Computed values

Task: estimate the r2SCAN+rVV10 result for an O atom (bonded to C, and to Al of the surface) of intact adsorbed CF3COOH on bare NiAl(110) (coverage 1.08 per nm²).
Answer: d(O–C) 1.35 Å, O–Al bond length to the surface 1.80 Å and height along the surface normal, measured from the adsorbate-free slab's topmost heavy atom 1.8 Å

Q: What does ωB97M-V//r2SCAN+rVV10 give for the reaction Zr* + F* + C2H6(g) → Zr(C2H5)* + HF(g) at a top Zr atom (originally bonded to already come out onto the surface, 6.4 Å from its site, and has 6 F) on fluorinated monoclinic ZrO2(-111), with 18.0 F per nm² (in a rebuilt form of the surface, 1.33 nm² cell) (remark: not checked against measurements; includes a rearrangement of the surface; the surface has many rebuilt forms, and lower ones may exist; the surface is metastable, as it has a lower form)?
A: The reaction energy for uptake of the ligand is 2.26 eV.

Q: What does HSE06-D3(BJ)//r2SCAN+rVV10 give for the reaction GeCl4 → GeCl3* + Cl* on amorphous Al2O3 with 7.2 OH per nm² (1.11 nm² cell) (remark: r2SCAN+rVV10 missed its lab check on barriers; a lower path may exist; includes a surface proton's move; one patch of a glass that a learned potential made; the saddle may be that of another motion; the slab has a lower form)?
A: The E$_{TS}$ − E$_{IS}$, with the adsorbed state as initial state (IS) is 0.91 eV.

Q: What does B2GP-PLYP-D3(BJ)//ωB97X-D3(BJ) give for the gas-phase dissociative electron attachment e⁻ + OsMe4 → OsMe3 + CH3⁻ (remark: not checked against measurements)?
A: The thermochemical threshold E$_{th}$(0 K) is 3.05 eV.

Q: What does r2SCAN+rVV10 give for the reaction SiH4(g) → SiH3* + H* (dissociative adsorption; SiH3 goes to the N atom and H to the Al atom) at two bonded surface atoms (bare Al and bare N) on clean AlN(11$\bar{2}$0) surface (A = 1.07 nm² per surface cell) (remark: this method missed its lab check on barriers)?
A: The surface reaction barrier from the adsorbed reactant, E$_{act}$ is 0.07 eV, the E$_{TS}$ − E(separated reactants) is -0.82 eV and the activation energy for the back reaction is 0.94 eV.

Task: estimate the HISS result for O vacancy close to the GaN(1$\bar{1}$00)/SiO$_{2}$ interface (2-coordinated site (all Si) in amorphous SiO$_{2}$, 2.2 Å away from interface 2) (remark: one site in one model; the same calculation in HSE06 missed its lab check).
Answer: +2/0 CTL relative to the GaN VBM 1.32 eV

Task: estimate the r2SCAN+rVV10 on rev-vdW-DF2 geometries result for an ordered monolayer of the carboxylic acid C12H24O2 (R-COOH → RCOO* + H*, R = undecyl, H* on a surface anion) on pristine (001) facet of monoclinic-phase HfO$_{2}$ (remark: not checked against measurements; a small difference, which magnifies errors; at one density or more, includes a rearrangement of the surface).
Answer: differential reaction energy per molecule from 2.53 to 3.79 molecules/nm² (negative = favorable) -3.3 eV

Task: estimate the r2SCAN+rVV10 result for the layered Ruddlesden-Popper perovskite Ba$_{3}$Ti$_{2}$O$_{7}$ ((001) film at 0% biaxial strain, space group Fmm2) (remark: not checked against measurements).
Answer: average Ba bond length 2.802 Å, shortest nearest-neighbour bond length at Ba sites 2.736 Å, effective coordination number of Ba 9.9, maximum displacement of barium atoms from their ideal sites 0.07 Å, average Ti bond length 1.972 Å and shortest nearest-neighbour bond length at Ti sites 1.900 Å